Cs2KAm2Si4O14 (space group Cmmm); r2SCAN; states at the Fermi level 0.034 per eV per atom
Sc2ZrCu4Ge4 (space group Immm); r2SCAN; states at the Fermi level 0.27 per eV per atom
BaIn2Sb (space group P4mm); r²SCAN+rVV10; states at the Fermi level 0.22 per eV per atom
Ba2Pt8Ge (space group Amm2); r2SCAN; states at the Fermi level 0.45 per eV per atom
SrAlSn2 (space group P2_1/m); r2SCAN; states at the Fermi level 0.22 per eV per atom
LaSc2ZrO (space group P4/mmm); r2SCAN; states at the Fermi level 1.15 per eV per atom
Ho3Co4Ge13 (space group Pm-3n); r2SCAN; states at the Fermi level 0.29 per eV per atom
CuMnBr5 (space group C2/c); r²SCAN+U+rVV10; states at the Fermi level 0.33 per eV per atom